With HSE12s, we obtain for NiAs-type TiAs (P63/mmc) (+3% shear strain between [11-20] and [1-100]) an electronic DOS in a window of about ±0.2 eV centered on the Fermi energy of 0.576 states/eV per atom and an average Fermi velocity of 3.150 10⁵ m/s.